First-principles data

iron nickel arsenide (FeNiAs) (No. 189), parallel (FM) spin order | PBEsol | magnetic moment: 0.44 Bohr magnetons per atom
CaFeTeO6 (P312), spins up-up-down | PBEsol+SOC | largest local spin magnetic moment μ_spin: 1.681 μB | largest single-atom μ_orb (magnitude): 0.133 μB